First-principles data

DFT (r2SCAN) predicts that MgHgSn2Sb4 (I-4) has an energy of formation of -0.1 eV/atom.
AM05 gives Ni5AuIn2 (I4/mmm) an energy of formation of -0.1 eV/atom.
hybrid DFT (HSE06) predicts that BaHTeI (P6₃mc) has an energy of formation of -1.2 eV/atom.
PET-MAD-S 1.6+D3(BJ) (machine-learned potential) gives Hg₃SeTe₂ (Cc) an energy of formation of -0.2 eV/atom.
AM05 gives Ag₈Pb (I4/mmm) (remark: doubtful: it includes the strain energy of another functional's geometry) an energy of formation of 0.0 eV/atom.
DFT (PBEsol) gives Pb6HgSTe6 (R3m) an energy of formation of -0.3 eV/atom.
hybrid DFT (HSE06) predicts that V₇Cu (I4/mmm) has an energy of formation of 0.1 eV/atom.
TPSS gives Ag3Au3Sn2 (R3m) (remark: doubtful: it includes the strain energy of another functional's geometry) an energy of formation of -0.1 eV/atom.
DFT (PBEsol) predicts that NaCuHgSiS4 (I-4) has an energy of formation of -0.6 eV/atom.
GAM predicts that Ta₅WCo₄ (P4/mmm) has an energy of formation of 0.1 eV/atom.
WC predicts that Sr4Al5Sn (Amm2) (remark: doubtful: it includes the strain energy of another functional's geometry) has an energy of formation of -0.3 eV/atom.
PET-OMAD-S (machine-learned potential) predicts that a sheet of GeInGaTe₄ has an energy of formation of -0.2 eV/atom.
DFT (PBEsol) gives Co3Pt (P-6m2) an energy of formation of 0.0 eV/atom.
rev-vdW-DF2 predicts that Ge₂BiNbO₆ (R3) has an energy of formation of -1.8 eV/atom.
SevenNet-l3i5 (machine-learned potential) gives MnZn₂Al₆ (P6̄2c) an energy of formation of -0.1 eV/atom.
hybrid DFT (HSE06) predicts that V₃S₂Te₄ (P3m1) (remark: doubtful: it includes the strain energy of another functional's geometry) has an energy of formation of -0.6 eV/atom.
PET-MAD-S 1.6 (machine-learned potential) predicts that ZrIrSi (Pnma) has an energy of formation of -1.2 eV/atom.
hybrid DFT (HSE06) predicts that Rb₆O₂ClBr (Cmmm) has an energy of formation of -1.3 eV/atom.
PET-OMAD-S (machine-learned potential) gives Ag7Mg (Fmmm) an energy of formation of -0.1 eV/atom.
hybrid DFT (HSE06) predicts that InAl₂GaSb₃As (Pm) has an energy of formation of -0.3 eV/atom.
rMS-RPBEl gives W₂Nb₂C₃ (C2/m) (remark: doubtful: it includes the strain energy of another functional's geometry) an energy of formation of -0.3 eV/atom.
rev-vdW-DF2 gives ZrCrSe₄ (P2/m) an energy of formation of -0.9 eV/atom.
hybrid DFT (HSE06) gives K₂RuO₂F₄ (C2/m) an energy of formation of -2.0 eV/atom.
MACE-MPA-0 (machine-learned potential) predicts that Ca₃Sb₂P (P6̄2m) has an energy of formation of -1.0 eV/atom.
rev-vdW-DF2 gives Au2AlGaO4 (R-3m) (remark: doubtful: it includes the strain energy of another functional's geometry) an energy of formation of -1.7 eV/atom.
DFT (r2SCAN) gives MnPt7 (I4/mmm) an energy of formation of -0.3 eV/atom.
r2SCAN+rVV10 gives InAl₅NAs₅ (Pmm2) (remark: doubtful: it includes the strain energy of another functional's geometry) an energy of formation of -0.5 eV/atom.
PET-OMAD-S (machine-learned potential) predicts that TiPdPt₆ (C2/m) has an energy of formation of -0.5 eV/atom.
DFT (PBEsol) gives Mg₂Cd₂S₃Se (C2) an energy of formation of -1.0 eV/atom.
DFT (r2SCAN) gives PbHgSSe (Cm) (remark: doubtful: it includes the strain energy of another functional's geometry) an energy of formation of -0.4 eV/atom.
DFT (PBEsol) gives Ba₃As₂Si₂ (Immm) an energy of formation of -0.7 eV/atom.
DFT (r2SCAN) predicts that CuCr₂SnO₆ (R3) has an energy of formation of -1.8 eV/atom.